Calculated properties

Compound	Symmetry	Method	Remark	Result
LaGaGe	P6/mmm	GGA-PBEsol	-	lowest optical phonon at the zone centre (negative if imaginary) 42.19 cm⁻¹; resistivity from phonons at 300 K (in the basal plane) 46.88 μΩ cm; resistivity from phonons at 300 K (along c) 70.59 μΩ cm; electron-phonon coupling constant λ 0.533; electrons' mean free path at 300 K 5.675 nm
BaRuAsO6	P312	GGA-PBEsol	not the ground state	lowest optical phonon at the zone centre (negative if imaginary) 92.28 cm⁻¹